First-principles data

[HISS+SOC] AlGa2Ni2 [#164], (11-20) facet, 8.0 Å thick film: computed energy gap = 0.00 eV
[DFT-PBEsol] IrSbTe [#198], (001) facet, 6.4 Å thick film: computed energy gap = 0.31 eV
[HSE12s+SOC] Al4InN2P3 [#160], (11-20) facet, 5.5 Å thick film: computed energy gap = 1.47 eV
[LAK] Tl3SeF [#11], (100) facet, 15.2 Å thick film: computed energy gap = 0.89 eV
[DFT (r2SCAN)] CaZnSn [Cmcm]: computed energy gap = 0.00 eV
[HSE06@PBE] Al2PN [#8], (010) facet, 10.4 Å thick film: computed energy gap = 3.32 eV
[hybrid DFT (HSE06)] Bi4Y5Se [#87], (110) facet, 6.9 Å thick film: computed energy gap = 0.00 eV
[hybrid DFT (HSE06)] BiSnIn2Au [#156]: computed energy gap = 0.00 eV
[PBEsol+DMFT] InVF3 [#12], (010) facet, 8.0 Å thick film: computed energy gap = 0.00 eV
[DFT (LDA)] IrN2 [#14], (010) facet, 7.3 Å thick film: computed energy gap = 0.00 eV
[DFT (LDA)] Ir2ZnAl [Fm-3m], (110) surface, 6.3 Å film: computed energy gap = 0.00 eV
[DFT (r2SCAN)] USbS [P4/nmm]: computed energy gap = 0.00 eV
[DFT (LDA)] Zr3O, slab cut parallel to the (10-10) plane, thickness ≈ 8 Å, S substituted for the outermost O: computed energy gap = 0.00 eV
[HSE06+D3] Bi4Sb2Se4S2Te3 [#2]: computed energy gap = 1.28 eV
[ωB97X] PbRhHfLi [#216]: computed energy gap = 5.43 eV
[DFT (r2SCAN)] Zr2Y2O7 [#12], (010) facet, 9.4 Å thick film: computed energy gap = 4.24 eV
[hybrid DFT (HSE06)] CdZnAu4Si2Se8 [#6]: computed energy gap = 1.71 eV
[hybrid DFT (HSE06)] IrLaGe2Si [#107], (100) facet, 6.6 Å thick film: computed energy gap = 0.00 eV
[LAK] Al2MoO6 [P42/mnm]: computed energy gap = 1.45 eV
[r2SCAN+SOC] TaHf2C2N [#156], (11-20) facet, 4.8 Å thick film: computed energy gap = 0.00 eV
[HISS] IrF4 [#43], (100) facet, 14.0 Å thick film: computed energy gap = 1.09 eV
[WC] NbTa3Cu2Sb6 [#42]: computed energy gap = 0.00 eV
[DFT (r2SCAN)] In4Zr5Hf [#123], (110) facet, 8.8 Å thick film: computed energy gap = 0.00 eV
[hybrid DFT (HSE06)] InAuSb [#216], (110) facet, 4.7 Å thick film: computed energy gap = 0.00 eV